Calculated properties

PET-OMat-S (machine-learned potential) gives Cr4 Ru1 (No. 87) an atomic volume of 12.0 Å³ per atom.